First-principles data

ZrCo2 (Fd-3m) was studied in DFT-LDA, where its D(EF) equals 1.268 states/eV per atom. Within r²SCAN, O6 Ru1 Sr2 Zr1 (P4/mmm) (initial space group P4/mmm) is found to have a D(EF) of 0.243 states/eV per atom, a spin polarisation near the Fermi level of -90.03 % and a maximum site-projected spin moment of 1.194 μB. Pb3 Sn1 (P3m1) was studied in DFT-LDA (remark: doubtful), where its D(EF) equals 0.229 states/eV per atom. Within vdW-DF-cx, As1 P1 Si1 Zn1 (R3m) (biaxial ε∥ = -1%, (0001) plane) is found to have a D(EF) of 0.286 states/eV per atom, an average electron speed at the Fermi level of 4.419 10⁵ m/s, a ΔE vs. the undeformed cell of 1.773 meV/atom and a mean in-plane stress σ∥ (positive = tensile) of -1.340 GPa. Within PBE+D3(BJ), Mg4CuO5 (I4/m) is found to have a D(EF) of 0.559 states/eV per atom and a maximum site-projected spin moment of 0.438 μB. Within PBE+SOC, CoTe (P63/mmc) is found to have a D(EF) of 0.842 states/eV per atom. Ba2HgFeS4 (P4/mmm) (-0.5% biaxial strain in the (110) plane) was studied in GGA-PBE, where its D(EF) equals 0.301 states/eV per atom, its spin polarisation near the Fermi level equals -77.93 % and its maximum site-projected spin moment equals 2.972 μB. Within r²SCAN, Al1 C2 Pb1 Y6 (P4/mmm) is found to have a D(EF) of 0.288 states/eV per atom. Ga1 N1 (P-6m2) was studied in r2SCAN+D4, where its D(EF) equals 0.186 states/eV per atom, its average electron speed at the Fermi level equals 5.035 10⁵ m/s and its relative energy vs. the wurtzite polymorph equals 1007 meV/atom. Within rev-vdW-DF2, Mo1 P1 (P63/mmc) is found to have a D(EF) of 0.453 states/eV per atom and an average electron speed at the Fermi level of 5.780 10⁵ m/s. Within r²SCAN, Y2MnIrPb2 (P-4m2) (on the lattice of Y2MnCoPb2) is found to have a D(EF) of 0.537 states/eV per atom, a spin polarisation near the Fermi level of 65.00 % and a maximum site-projected spin moment of 3.966 μB. Within r2SCAN+rVV10, IrMoO4 (Cmmm) (remark: not the ground state) is found to have a D(EF) of 0.191 states/eV per atom, a spin polarisation near the Fermi level of 46.98 % and a maximum site-projected spin moment of 0.768 μB. Within GGA-PBEsol, In1 N2 Y1 (P4/mmm) is found to have a D(EF) of 0.018 states/eV per atom. Within GGA-PBE, Ga2 S3 (R-3c) (at the lattice parameters of In2S3) is found to have a D(EF) of 0.020 states/eV per atom. C15 TiCo2 (+1.5% strain applied along the [001] axis) was studied in GGA-PBE, where its D(EF) equals 1.534 states/eV per atom, its ΔE vs. the undeformed cell equals 2.025 meV/atom and its uniaxial stress (tension positive) equals 3.399 GPa. Ca1 Si2 Zr1 (Amm2) (biaxial ε∥ = -1%, (001) plane) was studied in GGA-PBEsol, where its D(EF) equals 0.465 states/eV per atom, its average electron speed at the Fermi level equals 4.133 10⁵ m/s, its ΔE vs. the undeformed cell equals 2.934 meV/atom and its mean in-plane stress σ∥ (positive = tensile) equals -2.487 GPa. Within r²SCAN, rock-salt ScP (Fm-3m) is found to have a D(EF) of 0.105 states/eV per atom, a G_Hill of 70.33 GPa, a VRH Young's modulus of 171.8 GPa, a single-crystal elastic constant C11 of 228.3 GPa, a single-crystal elastic constant C12 of 39.76 GPa and a single-crystal elastic constant C44 of 57.72 GPa. Within GGA-PBE, a sheet of WMoTe4 (+2% uniaxial strain along a shortest lattice vector) is found to have a D(EF) of 0.135 states/eV per atom. N2 Nb1 Zr1 (I41/amd) (biaxial ε∥ = +1%, (001) plane) was studied in DFT-LDA, where its D(EF) equals 0.454 states/eV per atom and its mean in-plane stress σ∥ (positive = tensile) equals 7.151 GPa. Within GGA-PBE, C2 Mo1 Si1 (P63mc) (under an applied pressure of 6 GPa) is found to have a D(EF) of 0.327 states/eV per atom. Within r²SCAN, N1 Zr3 (R-3c) is found to have a D(EF) of 0.759 states/eV per atom. Within WC, C2 Cr1 Ta2 (R-3m) is found to have a D(EF) of 0.563 states/eV per atom, a spin polarisation near the Fermi level of 60.97 % and a maximum site-projected spin moment of 1.367 μB. Au1 Bi1 N1 Tl1 (R3m) (under an applied pressure of 3 GPa) was studied in GGA-PBE, where its D(EF) equals 0.663 states/eV per atom and its average electron speed at the Fermi level equals 6.824 10⁵ m/s. Ni6BSn2 (P-62m) was studied in rVV10, where its D(EF) equals 0.490 states/eV per atom. Hg3 Sn1 (C2/m) (at the lattice parameters of In3Sn) was studied in GGA-PBEsol (remark: doubtful), where its D(EF) equals 0.315 states/eV per atom and its average electron speed at the Fermi level equals 9.822 10⁵ m/s. Within DFT-LDA, S2 Te2 V1 W1 (P3m1) (biaxial ε∥ = +3%, (0001) plane) is found to have a D(EF) of 0.462 states/eV per atom, a spin polarisation near the Fermi level of -66.30 % and a maximum site-projected spin moment of 0.553 μB. Within GGA-PBE, Pt3Cd4 (C2/m) is found to have a D(EF) of 0.416 states/eV per atom. Within BLYP, SrSc2NbO6 (R32) is found to have a D(EF) of 0.526 states/eV per atom. Ba2TiRuO6 (Fm-3m) was studied in GGA-PBE, where its D(EF) equals 0.230 states/eV per atom, its spin polarisation near the Fermi level equals -99.93 % and its maximum site-projected spin moment equals 1.064 μB. Ge1 Ni1 Pt1 (P63/mmc) (under an applied pressure of 10 GPa) was studied in GGA-PBE, where its D(EF) equals 0.628 states/eV per atom. Within GGA-PBE, C2 Ta1 Ti1 (P-6m2) (under an applied pressure of 3 GPa) is found to have a D(EF) of 0.450 states/eV per atom and an average electron speed at the Fermi level of 5.168 10⁵ m/s. Bi2 Hf1 Sb4 Sr1 (P4/mmm) (under an applied pressure of 2 GPa) was studied in GGA-PBE (remark: doubtful: the k-mesh, or the interpolation on it, may be too coarse), where its D(EF) equals 0.732 states/eV per atom.